First-principles data

Compound; Space group; System; Method; E_form [eV]
Zr₃Al₂O; P4₁32; V_Al⁰, at the Al-rich extreme; r2SCAN; 3.39
MnF₄; I4₁/a; V_Mn⁰, at the Mn-rich extreme; r2SCAN+U; 13.09